Calculated properties

According to DFT-HSE06, Mn1 Na2 O8 Sn3 in R3m has a magnetic moment of 0.00 μ_B/atom.
According to DFT-r2SCAN, ordered ZnSe<sub>0.25</sub>S<sub>0.75</sub> in I-42m has a magnetic moment of 0.00 μ_B/atom.
According to HSE06+D3, ordered Hg<sub>0.2</sub>Cd<sub>0.8</sub>S in R3m has a magnetic moment of 0.00 μ_B/atom.
According to DFT-r2SCAN, Li2 O3 Pb1 in C2/c has a magnetic moment of 0.00 μ_B/atom.
At the DFT-HSE06 level, O1 V1 in Pmmn shows a magnetic moment of 0.00 μ_B/atom.
According to DFT-r2SCAN, chalcopyrite CdGeP<sub>2</sub> in I-42d has a magnetic moment of 0.00 μ_B/atom.
At the r2SCAN+U level, Fe2 O9 S2 in C2/m shows a magnetic moment of 0.00 μ_B/atom.
According to r2SCAN+D4, C12N2Br2F8 in P21/c has a magnetic moment of 0.00 μ_B/atom.